HSE gives the (1 0 0) face of double perovskite Ba2YSbO6 (top layer YSbO4, then O, from the bulk band edges) an electron affinity of 0.51 eV.
HSE predicts that the (0 1 0) face of Cu2ZnGeTeS3 in Cm (top layer Cu, then S, from the bulk band edges) has an electron affinity of 4.82 eV.
HSE gives the (1 0 1) face of SrGe2 in Pnma (top layer Ge, then 3 Ge, from the bulk band edges) an electron affinity of 3.22 eV.
HSE predicts that the (0001) surface of TbH2Br in R-3m (ending in Br over Tb, from the bulk band edges) (remark: 4f levels left out) has an electron affinity of 3.20 eV.
r2SCAN+rVV10 gives the (01-120) face of ordered CdTe0.8S0.2 in R3m (top layer Cd5Te4S, then Cd5Te4S, from the bulk band edges) an electron affinity of 4.70 eV.
HSE predicts that the (101) surface of ZrS3 in P21/m (ending in S over ZrS, S and S, from the bulk band edges) has an electron affinity of 4.34 eV.
Experiment gives SrBi2Ta2O9 (Cmc21) an electron affinity of 3.4 eV (film, XPS). r²SCAN gives the (0 1 0) face of SrBi2Ta2O9 in Aea2 (top layer a half layer of O, then Bi, from the bulk band edges) an electron affinity of 3.27 eV.
HSE predicts that the (0 1 1) face of NiAu2F8 in P21/c (top layer F, then F, Au, F and F, from the bulk band edges) has an electron affinity of 6.65 eV.